Calculated properties

According to r2SCAN+rVV10, triclinic RhCd8Sn7Sb8As8 in #1 has a cell volume per atom of 30.4 Å3/atom.

At the HSE level, CuBeGaTe3 in Cm shows a calculated band gap E_g of 1.17 eV.

At the r2SCAN+rVV10 level, monoclinic SbAs3Te6 in #11 shows a minimum site-exchange energy of two unlike atoms of 0.08 eV.

According to r²SCAN, the (210) surface of La2Al2Sn in P4/mbm has a surface energy per unit area of 0.87 J/m^2.

At the r2SCAN+U level, triclinic Li2ZnW2O8 in #2 shows a calculated band gap E_g of 3.81 eV.

According to r2SCANh, tetragonal Mg4Ga8TiSn3N16 in #119 has a magnetization M of 0.00 μB/atom.

At the r2SCAN+rVV10 level, La4SI5 in C2/m shows an elongation of the Wulff polyhedron of 1.86, a flatness of the equilibrium crystal habit of 1.25, a proportion of the equilibrium particle surface occupied by the dominant facet type of 42 %, a mean surface energy of the equilibrium morphology of 0.34 J/m^2, a formation energy of a 5 nm nanoparticle of -1.659 eV per atom and a sphericity of the equilibrium crystal shape of 0.81.

According to r2SCAN, against HSE06's band edges, a Tl_Hg center in orthorhombic AgHgPO4 in #43 has an E_C − E_D of 0.84 eV, an acceptor ionisation energy (E_A − E_V) of 1.04 eV and a deepest defect transition level, from the nearer of the VBM and CBM of 0.84 eV.

According to r²SCAN, the (110) surface plane of half-Heusler HfRuSb has a surface energy per unit area of 1.54 J/m^2.

According to a search for surface states (r2SCAN), rhombohedral TlBiO3 in #161 (remark: may differ on a face or cut of like energy; a learned potential puts a cut that couldn't be used 0.19 J/m² lower) has a calculated extent of unoccupied surface states into the band gap of 0.12 eV, a calculated extension of filled surface states into the gap from the valence band edge of 0.07 eV and a calculated energy range of the band gap covered by surface states of 0.19 eV.

According to G0W0 with spin-orbit coupling, monoclinic ZnGeAsP in #9 has a calculated band gap E_g of 1.64 eV.

According to HSE, orthorhombic La2(SeO3)3 in #62 has a calculated band gap E_g of 5.05 eV.